DFT results

Within mBEEF, Cu2LiKCl4(001) [I222] (4.0 Å slab) (remark: doubtful: the result may owe much to the strain of another method's geometry) is found to have an electron affinity of 2.52 eV.
Within HSE06+D3, an ultrathin sheet of As2SSe2 [R-3m] (3L) is found to have an electron affinity of 4.38 eV.
Within HSE06, AcHO2(100) [P21/m] (17.3 Å slab) is found to have an electron affinity of 1.03 eV.
The (11-20) surface of CaSnO3 [R-3] (8.3 Å film) was studied in r2SCAN, where its electron affinity equals 3.81 eV.
The (100) surface of Cs4Cl3Br [I4/mmm] (10.5 Å film) was studied in revTPSS, where its electron affinity equals 0.89 eV.
Within r2SCAN, PbCs2F2Cl2(100) [I4/mmm] (4.9 Å slab) is found to have an electron affinity of 0.86 eV.
Within PBEsol, the (010) surface of GaAlS3 [Pnma] (7.1 Å film) is found to have an electron affinity of 3.96 eV.
Within HISS, CrBa2O3F(100) [P4/nmm] (3.9 Å slab) is found to have an electron affinity of 1.04 eV.